Calculated properties

GW (G0W0@r2SCAN) gives Hf5S2Se10Zr (space group P1) a calculated E_gap of 1.37 eV.
GGA-PBEsol gives the FeIr2 (0 0 1) surface (space group C2/m) (12.1 Å film) (remark: not the ground state) a WF of 5.35 eV.
GGA-PBEsol gives Cl_F in elpasolite-type F6FeK2Li (1 in 24) a substitution energy E_sub of 2.52 eV.
HSE gives neutral Cl_Pd in ClF3K2Pd (space group Amm2) (28-atom cell) a calculated largest energy gap near the Fermi level of 2.489 eV, a calculated E_LUMO − E_HOMO of 0.085 eV, a net spin magnetic moment per cell of 1 Bohr magnetons and a largest single-site spin moment (m_max) of 0.205 Bohr magnetons.
r²SCAN gives a neutral Mn vacancy in Nb2Mn3Ir (space group P63/mmc) (36-atom cell) (remark: doubtful) a greatest distance moved by any host atom of 0.170 Å.
TPSSh gives a neutral O vacancy (site 1 of 12) in CdGa5Al5O16 (space group Cm) (27-atom cell) a calculated largest energy gap near the Fermi level of 2.423 eV and a calculated E_LUMO − E_HOMO of 2.423 eV.
AM05 gives A15 AlMo3 a N(E) within ~0.4 eV of E_F of 0.427 states/eV per atom.
r2SCAN+rVV10+SOC gives the (110) surface of NbPt2 (space group I4/mmm) (11.9 Å film) (remark: doubtful: it includes the strain energy of another functional's geometry) a surface energy per unit area of 2.16 J/m2.